First-principles data

layer of GaInP₂ on +0.9%-strained Ga₄PAs₃, starting with the cation plane | DFT-PBEsol | absolute strain in the barrier layer: 0.0541 %
YNbN2Cl2 (space group I4mm) | r2SCAN+D4 | magnetic moment per atom: 0.00 μ_B/atom